Computed values

Crystal	System	Method	Remark	ΔE_seg, most stable site, referenced to the like site in bulk CuAl2 (negative for binding) [eV]
Al substituting for Cu at the Σ5 (310)[001] symmetric tilt grain boundary in θ-CuAl2	1.1 solute atoms per nm²	RPBE	not checked against measurements; may include another fault beside the boundary; the solute's site lies off the boundary plane	-0.01